## Sn2RuZr6 [P-62m, no. 189]
DFT (PBEsol) results
mean linear thermal expansion coefficient at room temperature (full QHA, PBEsol): 9.3 ×10⁻⁶ K⁻¹
magnitude ratio of negative to positive mode contributions to the CTE at room temperature (PBEsol): 0.0 %

## Al3CoO6 [R3, no. 146]
PBEsol, fully quasi-harmonic results
mean linear thermal expansion coefficient at room temperature (full QHA, PBEsol): 5.7 ×10⁻⁶ K⁻¹